According to r²SCAN+U, LiMnSi2O6 (C2/c) has a surface oxygen vacancy formation energy of 2.25 eV.

At the r2SCAN meta-GGA level, perovskite SrBiO$_3$ (element: O, face: (0 0 1)) shows a surface oxygen vacancy formation energy of 1.66 eV.

At the r2SCAN meta-GGA level, ZrTi$_2$O$_6$ (P1) shows a surface oxygen vacancy formation energy of 3.97 eV.

According to r²SCAN+U, YMoO$_3$ (Pnma) has a surface oxygen vacancy formation energy of 4.51 eV.

At the r²SCAN+U level, La7Mo7O30 (R-3) shows a surface oxygen vacancy formation energy of 3.91 eV.

According to r²SCAN+U, RbK2GdV2O8 (P-3m1) has a surface oxygen vacancy formation energy of 4.58 eV.

According to r²SCAN+U, Bi$_2$Mn$_{13}$Ga$_4$Si$_2$O$_{28}$ (C2/m) has a surface oxygen vacancy formation energy of 4.61 eV.

According to r²SCAN+U, BaPr2NiO5 (Immm) has a surface oxygen vacancy formation energy of 4.99 eV.

At the r²SCAN+U level, CuNi$_9$O$_{10}$ (P$\bar{1}$) shows a surface oxygen vacancy formation energy of 4.28 eV.

According to r²SCAN+U, La$_3$MoO$_6$ (R$\bar{3}$) has a surface oxygen vacancy formation energy of 5.17 eV.

According to r²SCAN+U with 7 eV on Ni, Bi$_2$NiO$_6$ (P4$_2$/mnm) (element: O, u: Ni 7) has a surface oxygen vacancy formation energy of -0.37 eV.

According to r2SCAN meta-GGA, perovskite KUO$_3$ has a surface oxygen vacancy formation energy of 4.68 eV.

At the r2SCAN meta-GGA level, Ag$_2$ZnP$_2$O$_7$ (P4$_2$/mnm) shows a surface oxygen vacancy formation energy of 3.40 eV.

At the r²SCAN+U level, β-NiUO$_4$ (element: O, face: (1 0 0)) shows a surface oxygen vacancy formation energy of 1.43 eV.

At the r2SCAN meta-GGA level, In6MoO12 (R-3) shows a surface oxygen vacancy formation energy of 3.11 eV.

At the r²SCAN+U level, MnGeO3 (C2/c) shows a surface oxygen vacancy formation energy of 3.23 eV.

At the r²SCAN+U level, Ga$_4$V$_2$O$_9$ (P$\bar{3}$c1) (element: O, face: (0 1 2)) shows a surface oxygen vacancy formation energy of 4.14 eV.

According to r²SCAN+U with 0 eV on V, CaV$_3$O$_8$ (C2/m) (element: O, u: V 0) has a surface oxygen vacancy formation energy of 2.56 eV.

At the r2SCAN meta-GGA level, ordered Ba$_{0.25}$Sr$_{0.75}$TiO$_3$ (P4/mmm) shows a surface oxygen vacancy formation energy of 4.79 eV.

According to r²SCAN+U, MgVO$_3$ (Cmcm) has a surface oxygen vacancy formation energy of 5.33 eV.

According to r²SCAN+U, LiPbCoO$_4$ (Imma) (element: O, face: (1 1 0)) has a surface oxygen vacancy formation energy of 1.02 eV.

At the r2SCAN meta-GGA level, ilmenite CdSnO$_3$ (element: O, face: (0 1 2)) shows a surface oxygen vacancy formation energy of 2.21 eV.

According to r2SCAN meta-GGA, MgGeTeO$_6$ (P$\bar{3}$1c) has a surface oxygen vacancy formation energy of 2.27 eV.

According to r²SCAN+U, BaV4O8 (C2/m) has a surface oxygen vacancy formation energy of 4.34 eV.

According to r2SCAN meta-GGA, CrO$_3$ (Ama2) has a surface oxygen vacancy formation energy of 0.79 eV.

At the r²SCAN+U with 1.5 eV on Fe level, Fe$_2$WO$_6$ (Pbcn) (element: O, u: Fe 1.5) shows a surface oxygen vacancy formation energy of 2.76 eV.

At the r2SCAN meta-GGA level, LiScSiO4 (Pnma) shows a surface oxygen vacancy formation energy of 5.72 eV.

At the r²SCAN+U level, Li$_4$FeW$_2$SbO$_{12}$ (P1) (element: O, face: (0 1 0)) shows a surface oxygen vacancy formation energy of 1.27 eV.

At the r²SCAN+U level, AgFe$_2$Mo$_3$O$_{12}$ (P$\bar{1}$) shows a surface oxygen vacancy formation energy of 3.66 eV.

At the r²SCAN+U level, Na$_4$CoO$_3$ (Cc) shows a surface oxygen vacancy formation energy of 3.34 eV.

At the r²SCAN+U level, AlVO4 (P-1) shows a surface oxygen vacancy formation energy of 4.66 eV.

According to r²SCAN+U, Mn$_{13}$Ga$_4$Ge$_2$Sb$_2$O$_{28}$ (C2/m) has a surface oxygen vacancy formation energy of 4.26 eV.